{"compound": "NaInZrBr₆", "space_group": "P-31c, no. 163", "method": "r²SCAN+rVV10", "computed direct gap Eg^dir [eV]": 1.82}
{"compound": "MgMn₆(PO₄)₆", "space_group": "P1, no. 1", "method": "DFT-HSE06", "computed direct gap Eg^dir [eV]": 1.91}